First-principles data

Within SevenNet-l3i5 (machine-learned potential), TaCoCu₂ (#59) is found to have a bulk modulus B of 168 GPa.